Computed values

ordered Ge0.5Si0.5O2 [Cmmm, orthorhombic] by PBE0@PBE => calculated bandgap 5.80 eV
TiAsCl [P3m1, trigonal], isolated sheet, layer count 3 by r²SCAN+rVV10 => calculated minimum direct energy gap 0.732 eV
δ′-LiAl3 [Pm-3m], (111) surface, 14.0 Å film by r2SCAN => calculated bandgap 0.00 eV
SnNiAu, (001) surface slab, thickness t ≈ 12 Å by LDA => electronic density of states near the Fermi level (within about 0.2 eV) 0.681 states/eV per atom
CdCl2(001) slab [Pnnm, orthorhombic], 7.8 Å thick film by LDA (remark: doubtful: it includes the strain energy of another functional's geometry) => γ_surf 0.40 J/m2
ordered Mg0.25Cd0.25Zn0.5O [P3m1, trigonal], neutral vacancy on the magnesium sublattice, 32-atom simulation cell by PBE (remark: doubtful: the moment doesn't fit the electron count, so bands are partly filled on this k-mesh) => net spin magnetic moment per cell 1.75 μB, highest spin magnetic moment among all atomic sites 0.208 μB
ordered Cd0.5Hg0.5Te [P-4m2, tetragonal] by PBE+D3 => B_0 39 GPa
α-Sn(110) slab [Fd-3m, cubic], slab thickness 6.9 Å, H-passivated by PBEsol => electron affinity 3.81 eV
ZnSnSe2 [R3m, rhombohedral] by SevenNet-l3i5+D3(BJ) (machine-learned potential) => atomic volume 26.8 Å³ per atom
Si3Ge2Sn [P3m1] by LDA => electronic density of states near the Fermi level (within about 0.4 eV) 0.098 states/eV per atom
Ga2AlP3 [P3m1], neutral Al-on-Ga antisite (site 1 of 2), 54-atom cell by PBE => calculated maximum gap around the Fermi energy 1.640 eV, calculated energy separation between the highest filled and lowest empty states 1.640 eV
Ga2InSbAs2(11-20) slab [P3m1, trigonal], 8.4 Å thick film by LDA => mean nearest-neighbor separation 2.484 angstrom, height difference between the highest and lowest nuclei in the film 7.040 angstrom, minimum distance between any two atoms 2.410 angstrom
WGeSi(100) slab [Ibam, orthorhombic], 12.0 Å thick film by MACE-MPA-0 (machine-learned potential) => γ_surf 1.72 J/m2
ordered Sn0.5Si0.5O2(100) slab [P21, monoclinic], 13.9 Å thick film by PBE+D3(BJ) => calculated minimum direct energy gap 2.635 eV
InGaSe2 [R3m], sheet, 2 layers by HSE06@PBE (remark: doubtful) => electron affinity 4.38 eV
SnTiSe4 [Pmn21, orthorhombic] by rev-vdW-DF2 (remark: doubtful: it includes the strain energy of another functional's geometry) => formation enthalpy -0.68 eV/atom
AlNO4 [I-4, tetragonal] by PBEsol (remark: doubtful: it includes the strain energy of another functional's geometry) => formation enthalpy -1.13 eV/atom
TiNb4N5(110) slab [I4/mmm, tetragonal], 4.4 Å thick film by PBE => γ_surf 1.07 J/m2
ordered Na0.5Li0.5AlO2 [C2/m, monoclinic], neutral sodium-on-lithium antisite defect, pure-element reservoirs, 32-atom supercell by SevenNet-l3i5 (machine-learned potential) => defect formation enthalpy ΔH_f 0.77 eV
ZnTlGaO4 [R3m] by SevenNet-0+D3(BJ) (machine-learned potential) => minimum optical phonon frequency ω_min at the Γ point (imaginary modes negative) 69.65 cm⁻¹
ordered Hg0.5Zn0.5S [P3m1, trigonal] by PBE0@PBE => calculated maximum gap around the Fermi energy 1.827 eV, calculated energy separation between the highest filled and lowest empty states 1.827 eV
VTaAl2O8 [I-4, tetragonal] by PBEsol (remark: doubtful) => hole effective mass (harmonic mean over directions) 2.339 m0
BeTiCTe [R3m], neutral Te vacancy, 28-atom cell by PBEsol => mean outward displacement of first-shell atoms from the defect site 0.127 angstrom, maximum displacement of a host atom from its unrelaxed position 0.359 angstrom
NaSbTe2(11-20) slab [P3m1, trigonal], 7.8 Å thick film by r2SCAN (remark: doubtful: it includes the strain energy of another functional's geometry) => γ_surf 0.05 J/m2